Simulation summary

Formula & Symmetry & System & Method & Remark & Result \\
\hline
FeNiB2(100) surface & Pmn2_1, no. 31 & film 7.7 angstroms in thickness & DFT-PBE & doubtful & DOS within ~0.2 eV of E_F 0.508 states/eV per atom \\
CaGa4O7 & C2/c, no. 15 & neutral Ga vacancy (site 1 of 2), supercell of 24 atoms & DFT-PBE & doubtful & total spin moment per cell 3 μ_B \\
GeSiN2O & Cc, no. 9 & - & DFT-PBE & - & lattice parameter along the a axis 9.209 Å; lattice parameter b 5.686 Å; unit-cell edge length c 5.032 Å; mass density 3.649 g/cm³; average nearest-neighbour interatomic distance 1.708 Å; lattice angle β of the conventional cell 90.72 degrees \\
Bi2Te3-type In2Te3 & R-3m, no. 166 & 2D form, 2L & r2SCAN+D3(BJ) & - & workfunction 5.37 eV \\